Relaxed structures from a DFT study of these cases:
- a Si dangling bond (backed by three N) with added H near the interface of Si3N4 on GaN(1-100)
- a Si dangling bond (backed by three N) near the interface of Si3N4 on GaN(1-100)

They can include metastable forms and reference structures, such as a clean host or a free molecule. Learned potentials proposed many of the starting structures, and made any amorphous part.

A periodic cell (Ga80H18N150Si50, charge +1, net moment 1 μB), relaxed in HSE06:
298
Lattice="12.7344 0 0 0 10.3688 0 -0.7444 -0.0573 24.4299" pbc="T T T"
Ga 4.684 2.416 0.456
Ga 10.941 2.435 0.539
Ga 7.786 2.588 0.463
N 4.559 4.463 0.524
N 1.426 9.602 0.616
Ga 1.466 2.523 0.666
N 1.293 4.571 0.697
N 7.692 4.601 0.7
N 10.844 9.685 0.697
N 10.829 4.452 0.752
N 4.736 9.684 0.849
Ga 1.278 7.681 0.914
Ga 4.554 7.742 0.928
Ga 10.835 7.72 0.939
Ga 7.714 7.706 0.969
N 7.77 9.645 0.98
N 9.338 1.944 1.545
Ga 12.542 10.33 1.526
N 3.096 1.925 1.599
N 12.544 1.915 1.558
N 6.253 1.983 1.577
Ga 2.953 5.129 1.578
Ga 3.032 10.334 1.64
Ga 9.354 0.005 1.742
Ga 6.103 5.122 1.687
Ga 9.279 5.133 1.744
Ga 12.445 5.139 1.697
Ga 6.221 0.046 1.795
N 2.915 7.081 1.75
N 6.102 7.058 1.837
N 12.417 7.098 1.849
N 9.282 7.07 1.881
Ga 12.521 2.536 3.44
Ga 3.022 2.555 3.448
Ga 9.338 2.551 3.449
N 2.969 4.509 3.44
N 12.525 9.714 3.425
Ga 6.179 2.566 3.457
N 6.126 4.505 3.509
N 9.304 4.491 3.549
N 12.49 4.488 3.514
N 2.976 9.695 3.473
Ga 2.937 7.73 3.569
Ga 6.127 7.746 3.621
Ga 12.478 7.755 3.622
N 6.165 9.71 3.587
N 9.354 9.71 3.557
Ga 9.31 7.747 3.651
N 1.399 1.928 4.37
N 4.59 1.927 4.411
N 7.759 1.929 4.412
N 10.935 1.923 4.394
Ga 1.37 5.136 4.404
Ga 4.534 5.15 4.43
Ga 1.375 10.343 4.383
Ga 4.551 10.345 4.443
Ga 10.961 10.343 4.427
Ga 7.715 5.149 4.462
Ga 10.909 5.138 4.462
N 1.353 7.095 4.481
N 4.522 7.104 4.494
N 7.71 7.101 4.529
N 10.902 7.094 4.534
Ga 7.761 10.349 4.474
Ga 1.384 2.556 6.235
N 1.371 9.699 6.231
Ga 4.57 2.567 6.26
Ga 7.747 2.563 6.269
Ga 10.932 2.551 6.258
N 1.378 4.509 6.255
N 4.549 4.519 6.271
N 7.72 4.511 6.293
N 10.909 4.501 6.297
Ga 1.361 7.739 6.303
Ga 4.538 7.75 6.317
Ga 7.719 7.746 6.342
Ga 10.905 7.736 6.345
N 4.543 9.707 6.273
N 7.751 9.701 6.29
N 10.949 9.695 6.268
Ga 6.147 -0.016 7.168
N -0.2 1.916 7.189
N 2.971 1.932 7.185
N 6.154 1.939 7.21
N 9.343 1.921 7.196
Ga -0.217 5.133 7.193
Ga 9.31 5.139 7.222
Ga 2.962 5.152 7.201
Ga 6.134 5.158 7.218
N 2.948 7.106 7.222
N 6.123 7.112 7.245
N 9.304 7.093 7.249
N 12.508 7.089 7.221
Ga -0.198 10.33 7.192
Ga 2.947 10.345 7.175
Ga 9.352 10.335 7.177
Ga -0.195 2.533 9.046
Ga 2.976 2.582 9.029
Ga 9.342 2.552 9.046
N -0.214 4.486 9.033
Ga -0.245 7.724 9.042
Ga 2.948 7.754 9.042
N -0.19 9.681 9.035
N 2.954 9.711 9.011
N 6.151 9.726 8.984
N 9.342 9.681 8.993
Ga 6.158 2.591 9.061
N 2.979 4.531 9.051
N 6.14 4.535 9.06
N 9.29 4.501 9.065
Ga 9.283 7.726 9.076
Ga 6.126 7.77 9.071
Ga 4.56 0.033 9.865
Ga 7.757 -0.018 9.879
Ga 10.909 5.097 9.942
N 1.348 7.093 9.947
N 10.888 7.052 9.945
Ga 10.93 10.289 9.921
N 1.414 1.908 9.993
N 7.757 1.947 9.997
N 10.944 1.876 9.971
N 4.549 1.992 10.007
Ga 1.374 5.132 9.957
Ga 4.57 5.176 10.007
Ga 7.704 5.158 10.032
N 4.53 7.128 9.983
N 7.688 7.11 10.039
Ga 1.393 10.323 9.991
N 4.606 9.781 11.641
Ga 1.294 7.736 11.747
N 10.935 9.593 11.717
N 7.76 9.691 11.659
Ga 1.453 2.526 11.831
Ga 10.972 2.464 11.818
Ga 7.788 2.605 11.847
N 10.895 4.407 11.752
N 1.402 4.469 11.784
Ga 10.836 7.65 11.761
Ga 4.477 7.825 11.777
Ga 4.557 2.674 11.863
N 4.604 4.622 11.88
N 7.652 4.559 11.902
Ga 7.641 7.767 11.885
N 1.427 9.694 11.859
Ga 6.21 0.058 12.527
N 6.167 1.976 12.642
N -0.302 6.962 12.634
Ga -0.238 4.963 12.702
N 2.851 7.103 12.703
Ga 9.35 10.148 12.653
N 9.373 1.75 12.791
N -0.104 1.859 12.753
Ga 9.328 4.978 12.767
Ga 2.938 5.168 12.758
N 9.259 6.965 12.767
Ga -0.228 10.253 12.756
Ga 3.129 10.336 12.762
N 5.994 7.381 12.941
N 3.028 1.93 12.98
Ga 6.111 5.303 13.025
H 6.154 2.154 13.645
N 3.842 9.166 14.139
Si 2.671 7.982 14.222
H 11.989 9.908 14.164
Si -0.29 7.414 14.299
Si 5.452 8.556 14.34
N 8.935 9.206 14.283
N 9.293 3.926 14.366
N -0.314 4.052 14.351
N 3.165 4.349 14.412
Si 9.278 7.547 14.437
N 6.35 9.991 14.362
Si 9.585 2.239 14.484
Si -0.11 2.392 14.454
Si 2.903 2.666 14.643
N 1.06 8.445 14.618
N 10.882 7.508 14.95
N 6.01 5.007 14.984
N 11.152 1.804 15.124
Si 7.836 10.118 15.171
N 1.393 2.15 15.396
N 0.29 6.29 15.434
H 11.149 0.867 15.508
Si 4.467 4.426 15.521
N 8.414 6.369 15.519
N 8.57 1.278 15.605
N 2.888 7.154 15.687
N 4.263 2.658 15.806
Si 9.187 4.725 15.85
N 5.606 7.611 15.777
Si -0.361 4.826 15.851
H 10.939 7.311 15.941
Si 6.74 6.29 16.026
Si 1.282 7.449 16.095
H 7.339 3.537 16.42
N 10.774 4.86 16.516
Si 4.2 7.124 16.695
H 6.618 8.834 16.69
N 7.534 9.294 16.66
N 2.207 0.103 16.9
N 8.255 3.595 16.865
N 4.268 5.379 16.982
Si 1.606 1.751 17.134
H 1.563 4.866 17.133
Si 8.687 1.94 17.238
N 0.627 4.491 17.242
Si 4.406 2.245 17.468
H 9.922 9.71 17.542
N 0.792 8.016 17.574
N 6.607 6.241 17.887
Si 1.02 9.717 17.863
N 4.766 0.593 18.02
Si 8.574 9.414 17.998
N 12.024 9.929 17.953
N 2.834 2.512 18.142
Si 10.866 5.324 18.129
N 3.84 8.1 18.081
Si 3.404 9.836 18.099
N 5.623 3.282 18.224
Si 5.367 5.082 18.247
N 7.725 0.629 18.253
N 0.222 1.984 18.27
N 10.063 2.088 18.298
N 10.906 7.016 18.328
Si 12.088 8.191 18.486
Si 11.502 1.028 18.727
Si 0.366 3.684 18.731
H 2.354 6.174 18.866
N 8.444 8.018 18.931
Si 6.144 0.244 19.033
N 9.332 5.113 18.984
N 11.565 4.193 19.238
N 2.077 9.847 19.24
Si 6.826 7.463 19.277
Si 9.957 3.513 19.435
Si 9.541 6.806 19.41
Si 3.425 6.999 19.418
N 6.03 8.98 19.414
N 4.79 5.863 19.71
Si 5.802 2.772 19.894
Si 2.754 2.883 19.865
N 1.564 4.164 19.914
H 7.513 4.355 19.899
N -0.143 8.357 20.09
H 5.402 8.915 20.212
N 11.033 0.442 20.367
N 6.049 1.171 20.486
N 4.32 3.264 20.485
Si 1.484 8.927 20.529
N 6.962 3.834 20.583
N 2.822 7.83 20.813
N 9.445 2.815 20.94
N 2.124 1.815 21.016
H 12.064 3.357 20.975
N 9.977 6.886 21.021
N 6.904 7.219 21.005
Si 4.784 4.793 21.114
H 10.7 6.193 21.236
Si 11.871 9.494 21.178
H 6.979 6.261 21.306
H 2.798 1.18 21.419
N -0.637 2.518 21.539
Si 1.746 4.975 21.469
Si 10.619 1.698 21.569
N 0.69 9.78 21.811
Si 8.02 3.229 21.887
N 3.35 5.198 21.871
Si 0.952 2.316 22.155
Si 5.893 1.002 22.308
N 1.164 6.383 22.36
Si 9.776 7.821 22.402
H 11.559 3.905 22.481
Si 2.617 7.446 22.505
Si 6.943 8.261 22.451
N 10.974 9.05 22.538
N 8.514 9.03 22.649
N 1.199 3.916 22.659
N 5.581 4.847 22.68
N 5.742 9.582 22.657
N 7.116 2.098 22.905
N 8.446 4.598 22.857
N 11.447 4.849 22.86
N 2.684 9.177 23.101
N 10.136 1.314 23.2
N 4.432 1.247 23.294
Si 0.326 5.196 23.434
Si 4.071 5.287 23.43
Si 9.835 10.015 23.397
Si 1.213 10.075 23.389
Si 6.993 5.327 23.528
Si 4.182 9.914 23.529
N 1.022 1.385 23.565
Si 9.949 5.152 23.587
N 6.892 7.024 23.649
N 9.882 6.813 23.742
N 3.744 6.919 23.674
H 0 6.798 24.089
H 6.973 9.846 24.427
